Simulation summary

Formula, Space group, System, Method, Density of states within about 0.4 eV of the Fermi level [states/eV per atom]
Sc4CN, P2/m, -, v2-sregTM, 0.745
Mg2ScPd3, P4/mmm, "neutral Pd-on-Mg antisite, 24-atom cell", DFT (PBEsol), 0.435
La2Cu2O5, Pbam, "As substituting for Cu, 1 in 8", DFT (PBEsol), 0.204
ScTaC2, Pmmn, "V_Ta^0 center, 32-atom host supercell", r2SCAN meta-GGA, 0.285